First-principles data

RPBE on r2SCAN geometries run on BN, recoiling N atom, hexagonal BN structure, bonded to 3 B, 192-atom cell at 0 K, at r2SCAN+rVV10's lattice, kicked along [0.76 -1 0.24 -0.22], 24° from pointing at a bonded neighbour, on a line that passes 0.6 Å from the B atom 1.3 Å ahead, one trajectory after a recoil of 32.6 eV (remark: not checked against measurements) finished: total formation energy of the relaxed residual defects = 8.89 eV
rev-vdW-DF2 on r2SCAN+rVV10 geometries run on one Se atom on free-standing graphene with a divacancy rebuilt as three pentagons and three heptagons (remark: r2SCAN+rVV10 missed the one such barrier measured; bonds of the sheet break open; the atom probably desorbs more easily than it passes; partly strain, at r2SCAN+rVV10's lattice constant) finished: activation barrier for migration from the landing site through the 2D layer = 4.80 eV
r2SCAN ΔSCF on r2SCAN+rVV10 geometries run on clean (001)-oriented C54 TiSi2 surface, F atom (in CF; bonded to C) of reacted CF2 (split into CF (on Si and Ti) and F (on Ti)), at a coverage of 0.64/nm² (remark: not checked against measurements; the thin slab distorts; the surface is metastable, as it has a lower form; other products may be lower) finished: ΔBE(F 1s) vs. F bonded to C in CF2(g) (adsorbate-free surface work function Φ added) = -6.27 eV, F 1s BE shift, initial-state part (adsorbate-free surface WF added, reference: F bonded to C in gas-phase CF2) = -2.56 eV, F 1s BE shift due to final-state effects, referenced to F bound to C in CF2 vapor (WF of the adsorbate-free surface added to the BE) = -3.71 eV
PBEsol on r2SCAN geometries run on V substituted at the Mo position in non-crystalline MoN, averaged over sites (remark: not checked against measurements; a learned potential made the glass) finished: energy of substitution with V and Mo chemical potentials taken from the bulk elements = -1.10 eV